Simulation summary

Calculations on Ba3SnO5 (space group #123) with BEEF-vdW yield a V/N of 18 A^3/atom. With r2SCAN+rVV10, we obtain for W9S16 (space group Cmcm) a density of 7.62 g/cc, an energy above the convex hull of competing phases of 132 meV per atom and a cohesive energy of 5.74 eV/atom. With DFT-r2SCAN, we obtain for a dilute Y impurity in rock-salt hafnium carbide (space group #225) a solution energy of Y on the Hf site of 0.01 eV, an E_sol(Y_Hf) at the solubility limit of 0.93 eV, a relaxation volume of Y on the Hf site of 6.0 Å^3 and an Y–vacancy binding energy for Y on the Hf site of 0.45 eV. With DFT-r2SCAN, we obtain for Co32Si15B (space group Cm) a computed energy band gap of 0.0 eV. Calculations on CsMgTeBr (space group P21/c) with DFT-r2SCAN yield a formation energy per atom of -1.5 eV/atom. With DFT-PBEsol, we obtain for U3Ni3Sb4 (space group I-43d) a density of 11.55 g/cc and an electronic DOS g(E_F) of 2.29 per eV per atom. With DFT-r2SCAN, we obtain for Al6C5 (space group #164) a formation energy per atom of 0.0 eV/atom. Calculations on InAs3O9 (space group #9) with DFT-r2SCAN yield a bulk modulus B of 42 GPa. Calculations on Mg2ZnS3 (space group Cmc21) with DFT-HSE06 yield a computed minimum vertical gap between the valence and conduction bands of 4.19 eV. Calculations on Nd3Ru4Ge13 (space group #223) (compare: mixture) with PBEsol against the same mixture relaxed again yield an E(compound) − E(competing-phase mixture) in PBEsol of 33 meV per atom. Calculations on Rh15Ir(BO3)16 (space group R-3) with DFT-r2SCAN yield a m*_e along the lightest axis of 2.14 m₀, an electron effective mass in the heaviest direction of 2.72 m₀, an energy separation to the next conduction band at the CBM of 0.05 eV, a minimum energy separation to the next conduction band for states near the CBM of 0.03 eV, a magnitude of the exchange splitting of the conduction band edge of 0.00 eV and an energy separation between the highest and second-highest valence bands at the VBM k-point of 0.22 eV. With DFT-HSE06, we obtain for KNaCaLu4O8 (space group #11) a computed energy band gap of 5.5 eV. Calculations on Pd5InTe2 (space group #139) with DFT-r2SCAN yield a net spin moment of 0.0 μ_B/atom. Calculations on NbSeS2 (space group #2) with r2SCAN+rVV10 yield a net spin moment of 0.0 μ_B/atom. Calculations on the (001) surface plane of TlAgCd2Se2S2 (space group #42) with DFT-r2SCAN (remark: may be polar) yield a specific surface energy of 0.5 J/m². Calculations on Ba2Sr2In2N (space group I41/amd) with r2SCAN+rVV10 yield a formation energy per atom of -0.6 eV/atom.